formula, space group, case, functional, remark, result
Ca2Al2Hf2O9, Pbcn, "Nb on Hf's site, in the growth that favours it most", r2SCAN with HSE06 band edges, -, midgap formation energy -0.31 eV
monoclinic SrGa₂O₄, "P2₁/c, #14", "Mn substituting for Ga, site 4e, (x, y, z) = (0.22, 0.56, 0.37), μ limit with the lowest defect E_form", r2SCAN with HSE06 band edges, further charges may be stable, "E_f(q = 0, E_F = E_VBM) 0.99 eV"
orthorhombic SrZrF₆, "Cmme, #67", "Zr self-interstitial, in the growth limit that most favours this defect", r2SCAN with HSE06 band edges, further charges may be stable, midgap formation energy -2.25 eV
BaPdAuGaSn, P4/nmm, -, r²SCAN, -, electric field gradient V_zz at Au -12.4 ×10²¹ V/m²; Au-site field-gradient asymmetry parameter 0.00; magnitude of the Au quadrupole coupling constant 164 MHz; highest ν_NQR(Au) 82.0 MHz